DFT results

InGaAl4As6 [P3m1] by HSE06 => calculated maximum bandgap in the neighbourhood of the Fermi energy 1.381 eV, calculated energy of the lowest unoccupied state relative to the highest occupied state 1.381 eV
Ti7Co6 [R-3m], neutral interstitial oxygen, 52-site supercell by PBEsol => mean density of states in a window of roughly ±0.4 eV centred on EF 1.091 states/eV per atom
CoAl5 [P-3m1] by LDA => mean density of states in a window of roughly ±0.4 eV centred on EF 0.502 states/eV per atom, spin polarization ratio near the Fermi energy -16.85 %, highest spin magnetic moment among all atomic sites 0.593 Bohr magnetons
Hf4C3N, (110) thin film, roughly 11 Å in thickness, corresponding to a {100} face of the cubic parent by HSEsol => work function φ 3.46 eV
TaIrZn2 [F-43m], (110) surface, 10.9 Å thick film by HISS (remark: doubtful: it includes the strain energy of another functional's geometry) => γ_surf 2.21 J/m2
GaAl2As3 [Pmn21] by PET-OMAD-S (machine-learned potential) => B0 66 GPa
MnP-type nickel germanide by PBEsol => enthalpy of formation -0.38 eV/atom
La3Ag2Zn [P4/mmm], (110) surface, 10.6 Å thick film by vdW-DF2 (remark: doubtful: it includes the strain energy of another functional's geometry) => γ_surf 0.70 J/m2
ordered W0.25Mo0.75S0.5Se1.5 [Pmm2], iron-on-molybdenum substitution (site 2 of 3), on 1 of 6 sublattice sites by r2SCAN+rVV10 => unit cell dimension a 3.264 Å, b-axis length 12.90 Å, lattice parameter c 5.691 Å, average bond length at the dopant site (6 nearest neighbors) 2.445 Å, relative change in volume per atom -0.312 %
LiRhS2 [P-3m1] by MACE-MPA-0 (machine-learned potential) => elastic tensor component C44 27.31 GPa, ν_VRH 0.281, polycrystalline P-wave velocity 5.176 km s⁻¹, transverse wave speed cT in a polycrystalline solid 2.854 km s⁻¹, θD^el 374.5 K
BaSbAsO6 [P312] by DSH => calculated maximum bandgap in the neighbourhood of the Fermi energy 6.750 eV, calculated energy of the lowest unoccupied state relative to the highest occupied state 6.750 eV
Ba3Ti2PbO9 [Amm2], neutral Pb-on-Ba antisite (site 1 of 2), 30-atom cell by DD-RSH-CAM => calculated maximum bandgap in the neighbourhood of the Fermi energy 2.722 eV, calculated energy of the lowest unoccupied state relative to the highest occupied state 2.722 eV
Ga15Al9Se12PS11 [P31m] by TM (remark: doubtful) => highest spin magnetic moment among all atomic sites 0.024 Bohr magnetons
Zr5Rh2Pt [Fmmm], iron-on-rhodium substitution, on 1 of 8 sublattice sites by r2SCAN+rVV10 => mean density of states in a window of roughly ±0.4 eV centred on EF 0.999 states/eV per atom
ordered Ga0.5Al1.5BAs3 [P3m1], carbon-on-arsenic substitution (site 6 of 6), on 1 of 18 sublattice sites by PBEsol => energy of substitution 1.11 eV
KPdH [Cmcm] by LDA => calculated maximum bandgap in the neighbourhood of the Fermi energy 0.720 eV, calculated energy of the lowest unoccupied state relative to the highest occupied state 0.720 eV
lead diselenide (PbSe2) [I4/mcm], iridium-on-lead substitution, on 1 of 8 sublattice sites by r2SCAN+rVV10 => energy of substitution 2.43 eV
YMnCo4 [F-43m] by PBEsol => mean density of states in a window of roughly ±0.4 eV centred on EF 1.083 states/eV per atom, spin polarization ratio near the Fermi energy -58.43 %, highest spin magnetic moment among all atomic sites 3.697 Bohr magnetons
TaRh3 [P63/mmc], (0001) surface, 6.6 Å thick film by r2SCAN+D3(BJ) => work function φ 5.02 eV
Fe5Ni6Ge [Immm], (001) surface, 10.5 Å film by PBEsol => total magnetic moment per atom 1.36 Bohr magnetons per atom
La4PdPSeS [P2/m] by rev-vdW-DF2 (remark: doubtful: it includes the strain energy of another functional's geometry) => E_mix (ref. La4PdPS2 and La4PdPSe2, both P2/m) 1.115 meV per atom
Ta3Cr5N4 [P4mm], neutral N vacancy (site 1 of 4), 48-atom cell, from the pure elements by MACE-MPA-0 (machine-learned potential) => ΔEf 2.14 eV
PdAuCuSn2 [P3m1], (11-20) surface, 6.6 Å thick film by AM05 (remark: doubtful) => mean density of states in a window of roughly ±0.2 eV centred on EF 0.481 states/eV per atom
trigonal Na3InCl6, (0001) surface, 6.2 Å thick film by r2SCAN+D4 => ionisation energy 7.12 eV